Calculated properties

LiScPb2O6 (R3) was studied in r²SCAN+rVV10, where its volume equals 12 Å³ per atom.

Within PET-OMat-S (machine-learned potential), Ga4AlN2As3 (R3m) is found to have a volume of 18 Å³ per atom.